Simulation summary

| compound | case | theory | remark | core-level Mg 2p3/2 binding-energy shift (relative to Mg bonded to 10 C in gaseous MgCp2) [eV] |
|---|---|---|---|---|
| hydroxylated MgO(111) surface with 13.1 bridging OH groups per nm² | Mg atom (in C5H5Mg; bonded to 5 C, and to 3 O of the surface) of the adsorbed product of the step O-H* + MgCp2 → O-Mg(C5H5)* + CpH, areal coverage of 1.09 per square nanometer | HSE06 ΔSCF on r²SCAN+rVV10 geometries | not checked against measurements; the product may have lower forms | -3.90 |